Computed values

compound  symmetry  case  theory  remark  isotropic ⁶⁹Ga hyperfine coupling a [MHz]  axial ⁶⁹Ga hyperfine coupling b (A∥ = a + 2b) [MHz]
wurtzite GaN  P63mc  Be on Ga's site next to a vacancy of Ga, charge -1, spin 3/2, about C1 symmetry, nucleus: Ga with 4 N at 1.93 to 1.95 Å, 3.93 Å from the atom with the most spin  r2SCAN on HSE06 geometries  the isotropic part lacks core polarization; in a test radical the isotropic part was over 25% off the all-electron value  -32.9  0.93
beta-Ga2O3  C2/m  defect pair of a beryllium-on-gallium substitution and a lithium-on-gallium substitution (Be_Ga–Li_Ga), charge 0, spin 1/2, on the Ga site with 4 O at a mean 1.84 Å and the Ga site with 4 O at a mean 1.84 Å, about C1 symmetry, nucleus: Ga with 4 O at 1.82 to 1.87 Å, 1.87 Å from the atom with the most spin  r2SCAN on HSE06 geometries  the isotropic part lacks core polarization; in a test radical the isotropic part was over 25% off the all-electron value  -76.6  1.25
GaAs  -  defect pair of a carbon-on-arsenic substitution and an arsenic vacancy (C_As–V_As), charge +1, spin 1/2, about Cs symmetry, nucleus: Ga with 1 C at 1.98 Å and 2 As at 2.46 Å, 4.74 Å from the atom with the most spin  r2SCAN on HSE06 geometries  this charge is never the stable one; the isotropic part lacks core polarization; in a test radical the isotropic part was over 25% off the all-electron value  31.7  3.36